DFT results

compound & space group & case & method & remark & result \\
\hline
infinite-layer CoCaO₂ & P4/mmm & - & PW91 & - & DOS within ~0.2 eV of E_F 0.775 states/eV per atom; average Fermi velocity 2.663 10⁵ m/s; degree of spin polarisation around E_F -73.52 %; maximum site-projected spin moment 1.636 Bohr magnetons \\
Ta₂NbV₂C₅ & Imm2 & on the lattice of Ti2NbTa2C5 & PBE & - & DOS within ~0.2 eV of E_F 0.482 states/eV per atom \\
TaZrSiN & R3m & on the lattice of ZrVSiN & WC & - & DOS within ~0.2 eV of E_F 0.521 states/eV per atom; average Fermi velocity 5.046 10⁵ m/s \\
BiCuCs₂Cl₆ & P4/mmm & - & PBEsol & doubtful & DOS within ~0.2 eV of E_F 0.175 states/eV per atom \\